Computed values

| Compound | Symmetry | Case | Theory | Remark | Highest optical phonon frequency at Γ [cm^-1] |
|---|---|---|---|---|---|
| orthorhombic NbCrCo | Imma, #74 | at 3 GPa | PET-OMat-S (machine-learned potential) | without LO-TO splitting | 328 |